Simulation summary

Task: estimate the DFT (r2SCAN) result for a neutral indium antisite on the calcium site (InCa) in intermetallic Ca3CoIn3Sn2 [P-62m] (27-atom simulation cell).
Answer: average outward displacement of the defect's nearest neighbors -0.094 Å and maximum host-atom displacement 0.457 Å

Q: What does DFT (r2SCAN) give for a neutral Mg vacancy in CaMgZn2Al2 [P-3m1] (36-atom cell)?
A: The average outward displacement of the defect's nearest neighbors is -0.089 Å and the maximum host-atom displacement is 0.320 Å.

Task: estimate the DFT (r2SCAN) result for a neutral vacant copper site (VCu) (site 1 of 2) in La4Cu3S4O4 [Fmm2] (30-atom simulation cell).
Answer: average outward displacement of the defect's nearest neighbors 0.024 Å and maximum host-atom displacement 0.118 Å

Task: estimate the DFT (r2SCAN) result for a neutral gold antisite on the indium site (AuIn) (next to 1 Ag, 1 Au, 3 In and 4 Ni) in intermetallic Ni4AuAgIn6 [P2/m] (36-atom simulation cell).
Answer: average outward displacement of the defect's nearest neighbors -0.027 Å and maximum host-atom displacement 0.146 Å

Q: What does DFT (r2SCAN) give for a neutral vacant palladium site (VPd) (site 4 of 5) in intermetallic Mg3Pd12Ga [P4/mmm] (32-atom simulation cell)?
A: The average outward displacement of the defect's nearest neighbors is -0.037 Å and the maximum host-atom displacement is 0.077 Å.

Q: What does DFT (r2SCAN) give for a neutral aluminum antisite on the silver site (AlAg) (next to 2 Ag, 6 Al and 4 Co) in intermetallic Co3Ag2Al3 [C2] (32-atom simulation cell)?
A: The average outward displacement of the defect's nearest neighbors is -0.037 Å and the maximum host-atom displacement is 0.127 Å.

Task: estimate the DFT (r2SCAN) result for a neutral iridium antisite on the scandium site (IrSc) in intermetallic Sc2ZrIr9 [P4/mmm] (24-atom simulation cell).
Answer: average outward displacement of the defect's nearest neighbors -0.046 Å and maximum host-atom displacement 0.075 Å

Q: What does DFT (r2SCAN) give for a neutral In-on-Ga antisite in In3GaP4 [Pmm2] (32-atom cell)?
A: The average outward displacement of the defect's nearest neighbors is 0.145 Å and the maximum host-atom displacement is 0.148 Å.

Q: What does DFT (r2SCAN) give for a neutral Al-on-Ge antisite in Zr3CuAl3Ge2 [P-62m] (27-atom cell)?
A: The average outward displacement of the defect's nearest neighbors is 0.000 Å and the maximum host-atom displacement is 0.026 Å.

Q: What does DFT (r2SCAN) give for a neutral vacant zinc site (VZn) in intermetallic Pd2ZnIn [Fm-3m] (32-atom simulation cell)?
A: The average outward displacement of the defect's nearest neighbors is 0.057 Å and the maximum host-atom displacement is 0.069 Å.

Q: What does DFT (r2SCAN) give for a neutral magnesium antisite on the silicon site (MgSi) in MgAg2SiS4 [I-42m] (32-atom simulation cell)?
A: The average outward displacement of the defect's nearest neighbors is 0.259 Å and the maximum host-atom displacement is 0.275 Å.

Q: What does DFT (r2SCAN) give for a neutral vacant palladium site (VPd) (next to 3 Au, 2 Fe and 7 Pd) in intermetallic FePd3Au [C2/c] (30-atom simulation cell)?
A: The average outward displacement of the defect's nearest neighbors is -0.039 Å and the maximum host-atom displacement is 0.095 Å.

Q: What does hybrid DFT (HSE06) give for a neutral vacant selenium site (VSe) in BaAl2Se2Te2 [Cccm] (28-atom simulation cell)?
A: The average outward displacement of the defect's nearest neighbors is -0.158 Å and the maximum host-atom displacement is 0.558 Å.

Q: What does DFT (r2SCAN) give for a neutral vacant aluminum site (VAl) (site 1 of 6) in Al6AsSb5 [Cm] (48-atom simulation cell)?
A: The average outward displacement of the defect's nearest neighbors is -0.272 Å and the maximum host-atom displacement is 0.313 Å.

Task: estimate the DFT (r2SCAN) result for a neutral cadmium antisite on the zinc site (CdZn) (next to 1 S and 3 Se) in Cd2ZnSSe2 [P3m1] (36-atom simulation cell).
Answer: average outward displacement of the defect's nearest neighbors 0.158 Å and maximum host-atom displacement 0.163 Å

Q: What does DFT (r2SCAN) give for a neutral Fe vacancy (next to 4 Fe, 3 Ga and 1 Ir) in Fe6IrGa [R-3m] (32-atom cell)?
A: The average outward displacement of the defect's nearest neighbors is -0.082 Å and the maximum host-atom displacement is 0.137 Å.

Task: estimate the DFT (r2SCAN) result for a neutral vacant nickel site (VNi) (next to 1 Co, 7 Cu and 4 Ni) in intermetallic CoNi2Cu5 [Pm] (32-atom simulation cell).
Answer: average outward displacement of the defect's nearest neighbors -0.017 Å and maximum host-atom displacement 0.056 Å

Q: What does DFT (r2SCAN) give for a neutral vacant arsenic site (VAs) (next to 2 Al and 2 In) in ordered In0.25Al0.75As0.75Sb0.25 [C2] (48-atom simulation cell)?
A: The average outward displacement of the defect's nearest neighbors is -0.271 Å and the maximum host-atom displacement is 0.494 Å.

Task: estimate the DFT (r2SCAN) result for a neutral vacant mercury site (VHg) in ordered Mg0.75Hg0.25S [Cmmm] (32-atom simulation cell).
Answer: average outward displacement of the defect's nearest neighbors 0.043 Å and maximum host-atom displacement 0.086 Å

Task: estimate the DFT (PBEsol) result for a neutral vacant selenium site (VSe) in Fr3TeSe [P-6] (30-atom simulation cell).
Answer: average outward displacement of the defect's nearest neighbors -0.092 Å and maximum host-atom displacement 0.122 Å

Task: estimate the DFT (r2SCAN) result for a neutral vacant arsenic site (VAs) in Sc8As3Te4S [R-3m] (32-atom simulation cell).
Answer: average outward displacement of the defect's nearest neighbors 0.008 Å and maximum host-atom displacement 0.045 Å

Task: estimate the DFT (r2SCAN) result for a neutral As-on-P antisite (site 3 of 6) in In4Al3P6As [P1] (28-atom cell).
Answer: average outward displacement of the defect's nearest neighbors 0.060 Å and maximum host-atom displacement 0.069 Å

Q: What does DFT (r2SCAN) give for a neutral aluminum antisite on the ruthenium site (AlRu) (site 2 of 3) in intermetallic Ti2Ru3Ir3Al4 [Imm2] (24-atom simulation cell)?
A: The average outward displacement of the defect's nearest neighbors is 0.062 Å and the maximum host-atom displacement is 0.095 Å.

Q: What does DFT (r2SCAN) give for a neutral vacant silicon site (VSi) in NbRh5Si (niobium rhodium silicide) [P4/mmm] (28-atom simulation cell)?
A: The average outward displacement of the defect's nearest neighbors is -0.054 Å and the maximum host-atom displacement is 0.056 Å.

Task: estimate the DFT (r2SCAN) result for a neutral La-on-Ca antisite in CaLaAsSe [R3m] (28-atom cell).
Answer: average outward displacement of the defect's nearest neighbors 0.005 Å and maximum host-atom displacement 0.041 Å

Task: estimate the DFT (r2SCAN) result for a neutral vacant oxygen site (Va_O) (site 2 of 2) in MgV2ZrO6 (magnesium vanadium zirconium oxide) [R3] (40-atom simulation cell).
Answer: average outward displacement of the defect's nearest neighbors 0.045 Å and maximum host-atom displacement 0.085 Å

Task: estimate the DFT (r2SCAN) result for a neutral vacant silver site (VAg) in Rb5AgO2Te [P4/mmm] (36-atom simulation cell).
Answer: average outward displacement of the defect's nearest neighbors 0.142 Å and maximum host-atom displacement 0.142 Å

Task: estimate the DFT (r2SCAN) result for a neutral vacant molybdenum site (VMo) in Y3MoC3 (yttrium molybdenum carbide) [Cmcm] (28-atom simulation cell).
Answer: average outward displacement of the defect's nearest neighbors 0.271 Å and maximum host-atom displacement 0.303 Å

Task: estimate the DFT (PBEsol) result for a neutral vacant titanium site (VTi) in intermetallic TiCr2Mn [F-43m] (32-atom simulation cell).
Answer: average outward displacement of the defect's nearest neighbors -0.088 Å and maximum host-atom displacement 0.136 Å

Q: What does DFT (PBEsol) give for a neutral vacant manganese site (VMn) in NaCuMnSe2 (sodium copper manganese selenide) [Cm] (30-atom simulation cell)?
A: The average outward displacement of the defect's nearest neighbors is -0.062 Å and the maximum host-atom displacement is 0.139 Å.

Task: estimate the DFT (r2SCAN) result for a neutral niobium antisite on the aluminum site (NbAl) in intermetallic TiNbCo5Al [P4/mmm] (32-atom simulation cell).
Answer: average outward displacement of the defect's nearest neighbors 0.062 Å and maximum host-atom displacement 0.071 Å

Q: What does r²SCAN+D3(BJ) give for a neutral vacant hafnium site (VHf) (site 2 of 2) in ordered Hf0.4Zr0.4Ti0.2Se2 [P3m1] (45-atom simulation cell)?
A: The average outward displacement of the defect's nearest neighbors is -0.091 Å and the maximum host-atom displacement is 0.135 Å.